Computed values

rVV10 predicts that a neutral chlorine vacancy defect (Vac_Cl) (1-fold site) in FeCl₄ (iron chloride) (#65) (40-atom cell) has an avg. 1NN radial relaxation around the defect (+ outward, − inward) of 0.403 angstrom and a displacement d_max of the most displaced host atom of 0.403 angstrom.
r²SCAN predicts that a neutral Y vacancy (next to 4 Sc and 8 Y) in MgY2Sc (P4mm) (32-atom cell) has an avg. 1NN radial relaxation around the defect (+ outward, − inward) of 0.021 angstrom and a displacement d_max of the most displaced host atom of 0.063 angstrom.